Calculated properties

r²SCAN run on Ir₂ZnB₂ (#139) finished: states at Fermi level with spin-orbit coupling = 0.12 per eV per atom, cohesive energy with spin-orbit coupling = 5.66 eV/atom
HSE run on BaMnFeF₇ (#15) finished: calculated least direct gap = 2.80 eV
r2SCAN+SOC run on RaGeN₂ (#64) finished: r2SCAN gap with the coupling = 2.43 eV
r²SCAN run on Zr₄CoC₂ (#63) finished: elastic constant (C11) = 314 GPa, elastic constant (C12) = 100 GPa, elastic constant (C13) = 81.4 GPa, elastic constant (C22) = 286 GPa, elastic constant (C23) = 100 GPa, elastic constant (C33) = 279 GPa
r2SCAN+U+rVV10 run on KAgNiCl₆ (#149) finished: hole mass (in the ab plane) = 4.4 m_e
r2SCAN+rVV10 shifted to the HSE06 gap run on GeH₃SBr₃ (#7) finished: refractive index at long wavelengths = 2.22, electronic permittivity = 4.94, refractive index at 589 nm = 2.54, birefringence at long wavelengths = 0.124, birefringence at 589 nm = 0.299, onset of direct absorption at 1 per μm = 1.99 eV
HSE run on CoSeCl (#156) finished: calculated least direct gap = 2.91 eV, calculated band gap with spin-orbit coupling = 2.36 eV
r2SCAN+rVV10 run on CsRb₂PaS₄ (#12) finished: quadrupole coupling size (Rb) = 9.04 MHz, highest NQR line (Rb) = 4.71 MHz, field gradient Vzz (Pa) = 31.8 ×10²¹ V/m², field gradient's asymmetry (Pa) = 0.65
r2SCAN+rVV10 run on C₁₁H₁₁FN₂O (#4) finished: formation energy = -0.2 eV per atom
r²SCAN run on NbAu (P4/mmm) finished: colour CIELAB (L*) = 80, colour CIELAB (a*) = 1, colour CIELAB (b*) = 5, colour CIELAB (C*) = 5
r²SCAN run on BaPtIn₂ (#63) finished: volume = 27 Å³ per atom
r²SCAN run on Co₃SnN (#227) finished: mean Bader charge (Co) = 0.32 e, mean Bader charge (Sn) = 0.33 e, mean Bader charge (N) = -1.30 e
r²SCAN run on MnPt9Sb2 (P4/mmm) finished: mean Bader charge (Mn) = 1.12 e, mean Bader charge (Pt) = -0.36 e, mean Bader charge (Sb) = 1.07 e
r²SCAN run on GaTi₂S₄ (#227) finished: states at the Fermi level = 0.14 per eV per atom
r2SCAN+rVV10 run on C₆H₇BrO₄ (#4) finished: electrons per atom (filled shells, C 2p) = 2.5, band centre from the valence band top (filled shells, C 2p) = -4.78 eV, electrons per atom (filled shells, H 1s) = 0.7, band centre from the valence band top (filled shells, H 1s) = -4.48 eV, electrons per atom (filled shells, O 2p) = 4.5, band centre from the valence band top (filled shells, O 2p) = -3.51 eV
r²SCAN run on Ti₂Co₃Si₂ (#160) finished: net magnetic moment = 0.1 μB per atom